| compound | case | functional | remark | result |
|---|---|---|---|---|
| amorphous indium gallium zinc oxide with an atomic ratio of In:Ga:Zn = 5:1:6 | O atom (bonded to 1 In, 1 Ga and 2 Zn; 2.83 Å from the defect) at interstitial H (charge -1; as a hydroxyl; nearest metals Zn at 2.4 Å, Zn at 2.5 Å, Zn at 2.5 Å, Ga at 2.7 Å and In at 2.8 Å) | LAK on r²SCAN geometries | such values missed their lab check; a learned potential made the glass; it may ionize in a larger cell; metals trap two of the electrons, and in HSE06 such forms are almost never as stable as charge +1; includes a lasting rearrangement of the glass | C_Q(¹⁷O) -1.66 MHz |
| Ge(100)-(2×1)-H with singly H-terminated dimer atoms | reaction Ge-H* + WF6 → Ge-WF5* + HF (ligand exchange on a hydrogen-ended surface), 1.28 nm² supercell | transition-state theory on r²SCAN+rVV10 | not checked against measurements | log10 of the rate constant in s⁻¹ from the adsorbed state at 300 °C -1.7; log10 of the rate constant in s⁻¹ from the adsorbed state at 400 °C 0.4 |
| Si-I | Hᵢ, total spin moment of 0 μB in the +1 charge state and 1 μB in the 0 charge state | r2SCAN | one charge is never the lowest (negative U) | mass-weighted displacement ΔQ between charge states +1 and 0 0.49 amu^½ Å; ΔR_max between charge states +1 and 0 0.04 Å |
| rutile-type TiO₂ | (110) film at -3% biaxial strain, space group Imma, the ideal rutile cell's axes a ≤ b, single domain at 0 K and fixed strain | r²SCAN+rVV10 with PBEsol's Born charges and ε∞ | this method missed its lab check; functionals give different space groups; undoped rutile TiO2 comes out much too soft | effective out-of-plane k value over ±1 MV/cm 78.1; induced out-of-plane polarisation at a field of 1 MV/cm 6.83 μC cm⁻²; volumetric energy storage density (ESD) at 1 MV/cm applied across the film thickness 3.45 J/cm³ |
| polar orthorhombic (Pca21) Hf0.5Zr0.5O2 with N on 3.12% of the anion sites and compensating vacancies on 1.56% of the O sites | stress-free, one quasi-random Hf16Zr16O61N2 cell | PBEsol | - | average low-frequency dielectric constant at constant strain 24.0; static dielectric tensor component ε11 at fixed strain, with 1 along the long axis a 21.3; εb at fixed strain (static) 25.7; static k value along the polar c axis at fixed strain 25.0 |
| gas-phase dissociative ionization e⁻ + Ni(PMe3) → Ni + PMe3⁺ + 2 e⁻ | - | PBE0-D3(BJ)//ωB97X-D3(BJ) | not checked against measurements; the double hybrid and the other functionals disagree; a ground state's spin is unsure | Eth (thermochemical, 0 K) 8.64 eV |
| bare (110) face of RuAl | C atom (in C2CoNO3; bonded to O and Co) of reacted Co(CO)3(NO) (split into C2CoNO3 (on Al and Ru) and CO (on Ru)), adsorbed at an areal density of 1.00/nm² | r²SCAN+rVV10 | other products may be lower | C-O bond distance 1.14 Å; C-Co bond distance 1.76 Å; height along the surface normal, measured from the adsorbate-free slab's topmost heavy atom 3.4 Å |
| monoclinic ZrO₂ | Cl_O, charge +2, spin 1/2, on the O site with 3 Zr at a mean 2.09 Å, about C1 symmetry, nucleus: O with 3 Zr at 2.05 to 2.18 Å, 2.62 Å from the atom with the most spin | DD-PBE0 on HSE06 geometries | this charge is never the stable one | isotropic hyperfine parameter a for ¹⁷O -11.0 MHz; ¹⁷O anisotropic hfi parameter (A∥ − a)/2 -11.0 MHz; e²qQ/h for ¹⁷O -1.01 MHz; Voronoi spin population of the atom 0.064 electrons |